compound & method & height of Hf above the clean surface's top atoms [Å] & displacement of Hf from the lattice site [Å] & distance from Hf to the nearest Mo [Å] & distance from Hf to the nearest Si [Å] & Bader charge of Hf [e] & largest displacement of a host atom [Å] \\
\hline
hafnium replacing one silicon atom 4.5 Å beneath the tetragonal MoSi₂(110) surface terminated by molybdenum and silicon & rev-vdW-DF2 & -4.47 & 0.10 & 2.68 & 2.68 & 1.23 & 0.16 \\